Computed values

According to SevenNet-l3i5 (machine-learned potential), TaVH [Cm, No. 8] has a bulk modulus B of 174 GPa.
At the MACE-MPA-0+D3(BJ) (machine-learned potential) level, ScCu2InO4 [C2/m, No. 12] shows a bulk modulus B of 130 GPa.
According to PBE, La6In2CO [P4/mmm, No. 123] has a bulk modulus B of 60 GPa.
At the MACE-MPA-0 (machine-learned potential) level, MnFeNi [P3m1, No. 156] shows a bulk modulus B of 129 GPa.
According to PET-OMAD-S (machine-learned potential), MoGeSi [I4mm, No. 107] has a bulk modulus B of 186 GPa.
At the MACE-MPA-0 (machine-learned potential) level, Co3Ni [P4/mmm] shows a bulk modulus B of 213 GPa.
At the PBE level, Au3Y3Se5S [R3] shows a bulk modulus B of 36 GPa.
At the PET-OMat-S (machine-learned potential) level, MnCdV2O7 [C2, No. 5] shows a bulk modulus B of 83 GPa.